Simulation summary

Ga3 In1 P3 Sb1 (#160) was studied in HISS, where its effective mass of electrons equals 0.12 mₑ.
Cl6 Pd1 Tl2 (#225) was studied in DFT-HSE06, where its effective mass of electrons equals 0.71 mₑ.
Within DFT-PBEsol, Ba3SSe2 (C2/c) (remark: doubtful) is found to have an effective mass of electrons of 0.41 mₑ.
Au1 La1 O1 Se1 (#129) was studied in DFT-HSE06, where its effective mass of electrons equals 0.25 mₑ.
Al6 Sn5 (#167) was studied in r2SCAN+rVV10, where its effective mass of electrons equals 0.19 mₑ.
Be3 S4 Te2 Zn3 (#156) was studied in TASK, where its effective mass of electrons equals 0.29 mₑ.
Within DFT-PBEsol, La3YSc4S12 (Pm) (remark: doubtful) is found to have an effective mass of electrons of 0.92 mₑ.
Within WC, Cs2 Ge1 Hg1 Se4 (#121) is found to have an effective mass of electrons of 0.48 mₑ.
Within DFT-r2SCAN, Pt4 Si1 Sn3 Ti4 (#215) is found to have an effective mass of electrons of 0.91 mₑ.
Within DFT-PBEsol, Ba4 Se1 Te3 (#47) (remark: doubtful) is found to have an effective mass of electrons of 0.36 mₑ.
Within MS-PBEl, Ge1 Hf2 N4 (#122) is found to have an effective mass of electrons of 0.55 mₑ.
Ba3 P2 Se8 (#166) was studied in HLE16, where its effective mass of electrons equals 0.30 mₑ.
La3YO8 (Cm) was studied in TM, where its effective mass of electrons equals 1.08 mₑ.
Within AM05, In2 N5 Sc2 Y1 (#166) is found to have an effective mass of electrons of 0.34 mₑ.
Within DFT-HSE06, P1 Rb1 Sn1 (#160) is found to have an effective mass of electrons of 0.14 mₑ.
As1 In2 P1 Se8 (#1) was studied in vdW-DF-cx (remark: doubtful: the gap is so narrow that the bands may be inverted), where its effective mass of electrons equals 0.44 mₑ.
Within DFT-PBEsol, Hg1 Mn3 S1 Te3 (#5) is found to have an effective mass of electrons of 0.30 mₑ.
Within DFT-r2SCAN, Cd2 Mg1 Se4 Zn1 (#8) is found to have an effective mass of electrons of 0.14 mₑ.
Al2 As3 B2 N1 (#5) was studied in MS1, where its effective mass of electrons equals 0.26 mₑ.
Ag3 Na1 S4 Ti1 (#215) was studied in DFT (LDA), where its effective mass of electrons equals 0.54 mₑ.
TiSiO4 (P63mc) was studied in DFT-r2SCAN, where its effective mass of electrons equals 2.95 mₑ.
Be1 Hg2 Se2 Te1 (#36) was studied in DFT (LDA) (remark: doubtful: the gap is so narrow that the bands may be inverted), where its effective mass of electrons equals 0.03 mₑ.
Within r2SCAN+D3(BJ)-ATM, Cs1 Ir1 Te2 (#164) (remark: doubtful) is found to have an effective mass of electrons of 0.37 mₑ.
Se3 Te2 Zn5 (#44) was studied in DFT-PBEsol, where its effective mass of electrons equals 0.09 mₑ.
As2 Be2 Sr1 (#164) was studied in GLLB-SC, where its effective mass of electrons equals 0.38 mₑ.
Within DFT-HSE06, CaS3 (Aea2) is found to have an effective mass of electrons of 0.72 mₑ.
Al7 As3 Sb4 (#160) was studied in DFT-PBEsol, where its effective mass of electrons equals 0.14 mₑ.
Within DFT-r2SCAN, Li2In2S3Se (C2) is found to have an effective mass of electrons of 0.30 mₑ.
Within DFT-PBEsol, I1 K2 N3 (#127) is found to have an effective mass of electrons of 0.64 mₑ.
Cl4 I2 Rb2 S1 (#139) was studied in TASK (remark: doubtful), where its effective mass of electrons equals 0.20 mₑ.
Lu1 O4 Sb1 (#88) was studied in DFT-r2SCAN, where its effective mass of electrons equals 0.37 mₑ.
Hg1 I3 Na1 (#12) was studied in DFT-r2SCAN, where its effective mass of electrons equals 0.35 mₑ.